Simulation summary

## 2H-tungsten diselenide
mTASK results
computed smallest direct gap: 1.707 eV
experiment: smallest direct gap = 1.71 eV (2H, 77 K, A exciton transition energy, exciton binding not added)

## Zn5S3SeTe (R3m)
MACE-MPA-0 (machine-learned potential) results
volume: 22.6 Å³ per atom

## Ag$_3$Al (Imm2)
GGA-PBEsol results
lowest optical phonon at the zone centre (negative if imaginary): 60.70 cm⁻¹

## Ga$_3$NPSb (P3m1), at 6 GPa
r²SCAN results
lowest optical phonon at the zone centre (negative if imaginary): 43.32 cm⁻¹